3C-SiC (space group F-43m, No. 216) / MEAM (force field) / energy per atom referenced to the R3m structure -4.48 meV/atom